First-principles data

LaCu₂SnN (space group Cmcm); r2SCAN meta-GGA; C11: 159 GPa; C12: 87.4 GPa; C13: 77.9 GPa; C22: 107 GPa; C23: 76.4 GPa; C33: 169 GPa
Ti₈N₅ (space group P-4m2); r2SCAN meta-GGA; C11: 364 GPa; C12: 208 GPa; C13: 120 GPa; C33: 365 GPa; C44: 129 GPa; C66: 71.1 GPa
MgHf2Pd2 (space group P4/mbm); r2SCAN meta-GGA; C11: 169 GPa; C12: 119 GPa; C13: 103 GPa; C33: 186 GPa; C44: 49.1 GPa; C66: 61.8 GPa
Tl4ZrS4 (space group P-1); r2SCAN+rVV10; C45: -0.5 GPa; C46: -1.8 GPa; C56: -1.1 GPa
C₆H₁₄N₄O₂ (space group C2/c); r2SCAN+rVV10; C46: 0.0 GPa
Ir2SnSi (space group Pmmn); r2SCAN meta-GGA; C11: 296 GPa; C12: 133 GPa; C13: 162 GPa; C22: 423 GPa; C23: 106 GPa; C33: 258 GPa
ScCo₃Al₂ (space group P-3m1); r2SCAN meta-GGA; C11: 275 GPa; C12: 71.7 GPa; C13: 57.1 GPa; C33: 280 GPa; C44: 86.6 GPa; C14: 20.4 GPa
Ta₆CoGa₂ (space group P-62m); r2SCAN meta-GGA; C11: 346 GPa; C12: 126 GPa; C13: 164 GPa; C33: 293 GPa; C44: 115 GPa
YIrPdGe₂ (space group I-4m2); r2SCAN meta-GGA; C11: 194 GPa; C12: 81.7 GPa; C13: 126 GPa; C33: 218 GPa; C44: 58.7 GPa; C66: 20.1 GPa
MgZrPd₄Zn₂ (space group P4/mmm); r2SCAN meta-GGA; C11: 223 GPa; C12: 73.1 GPa; C13: 120 GPa; C33: 198 GPa; C44: 53.5 GPa; C66: 2.5 GPa
ScCuAg (space group P4/nmm); r2SCAN meta-GGA; C11: 130 GPa; C12: 93.6 GPa; C13: 81.7 GPa; C33: 165 GPa; C44: 39.4 GPa; C66: 86.2 GPa
C4H12F2Ga2N2O8P2 (space group P-1); r2SCAN+rVV10; C24: -1.1 GPa; C25: 6.1 GPa; C26: 3.6 GPa; C34: 8.1 GPa; C35: -1.6 GPa; C36: -1.1 GPa
Sc₃PSe₂ (space group C2/m); r2SCAN meta-GGA; C44: 70.0 GPa; C55: 69.9 GPa; C66: 58.8 GPa; C15: -17.1 GPa; C25: 18.3 GPa; C35: 0.7 GPa
NdPtAl (space group Pnma); r2SCAN meta-GGA; C11: 154 GPa; C12: 81.0 GPa; C13: 93.1 GPa; C22: 148 GPa; C23: 99.3 GPa; C33: 136 GPa
MnTa₆C₃S₆ (space group C2/m); r2SCAN meta-GGA; C44: 45.9 GPa; C55: 45.8 GPa; C66: 104 GPa; C15: 6.4 GPa; C25: -6.0 GPa; C35: 0.1 GPa
Ba3Mg2Zn (space group P4/mmm); r2SCAN meta-GGA; C11: 29.0 GPa; C12: 11.0 GPa; C13: 14.3 GPa; C33: 27.1 GPa; C44: 17.8 GPa; C66: 16.8 GPa
Eu2RuH6 (space group Fm-3m); r2SCAN meta-GGA; C11: 110 GPa; C12: 29.5 GPa; C44: 29.4 GPa
Li₇SbO₆ (space group R3); r2SCAN meta-GGA; C15: 11.4 GPa
Zr2TiAu (space group Ama2); r2SCAN meta-GGA; C11: 228 GPa; C12: 76.2 GPa; C13: 79.4 GPa; C22: 192 GPa; C23: 101 GPa; C33: 201 GPa
BaCaMg (space group Imma); r2SCAN meta-GGA; C44: 9.7 GPa; C55: 9.6 GPa; C66: 6.7 GPa
Nd₂Mo₂O₇ (space group I4₁/a); r2SCAN+U; C16: 0.1 GPa
Ti3GaO (space group Cmcm); r2SCAN meta-GGA; C44: 67.9 GPa; C55: 114 GPa; C66: 148 GPa
Ba₃Au₄P₂ (space group C2/m); r2SCAN+rVV10; C11: 96.9 GPa; C12: 43.5 GPa; C13: 43.6 GPa; C22: 130 GPa; C23: 45.4 GPa; C33: 101 GPa
Y₇Ir₂S₂ (space group Imm2); r2SCAN meta-GGA; C44: 29.3 GPa; C55: 49.0 GPa; C66: 45.0 GPa
LaCuSi (space group I4₁md); r2SCAN meta-GGA; C11: 136 GPa; C12: 52.8 GPa; C13: 63.1 GPa; C33: 145 GPa; C44: 42.7 GPa; C66: 37.3 GPa
Cs₂Li₂NpS₄ (space group C2/m); r2SCAN+rVV10; C11: 72.3 GPa; C12: 16.9 GPa; C13: 23.2 GPa; C22: 75.4 GPa; C23: 22.0 GPa; C33: 59.1 GPa
LaSnBi (space group Cmcm); r2SCAN+rVV10; C11: 99.2 GPa; C12: 37.0 GPa; C13: 50.3 GPa; C22: 75.1 GPa; C23: 33.1 GPa; C33: 111 GPa
CsYbCl3 (space group Pm-3m); r2SCAN+rVV10; C11: 72.9 GPa; C12: 9.7 GPa; C44: 12.0 GPa
Li3BN2 (space group P21/c); r2SCAN meta-GGA; C46: 12.2 GPa
Cs2Sn(IO3)6 (space group R-3); r2SCAN meta-GGA; C11: 59.0 GPa; C12: 18.7 GPa; C13: 6.5 GPa; C33: 49.4 GPa; C44: 17.6 GPa; C14: -3.3 GPa
Ni₂PdP (space group Cmcm); r2SCAN meta-GGA; C44: 48.2 GPa; C55: 108 GPa; C66: 82.6 GPa
Li2Al2Si4O11(OH)2·H2O (space group P1); r2SCAN meta-GGA; C44: 43.2 GPa; C55: 42.0 GPa; C66: 19.8 GPa; C14: -2.9 GPa; C15: -0.8 GPa; C16: -6.0 GPa